- rhombohedral Li₂GeWO₆ in R-3, (10-10)-plane biaxial strain: +2.4%: DFT (PBE) lattice parameter c 13.55 angstrom, calculated density 5.993 g/cm3, mean NN distance 1.940 angstrom, smallest first-neighbour distance of oxygen 1.903 angstrom, distance from oxygen to the furthest atom in its first coordination sphere 2.033 angstrom, lattice strain Δd/d_0 of the (10-10) planes -1.351 %
- trigonal AuAlO₂ in P3m1: DFT (r2SCAN) (remark: doubtful) lattice parameter c 6.729 angstrom, Au-site bond length averaged over the 4 nearest neighbours 2.475 angstrom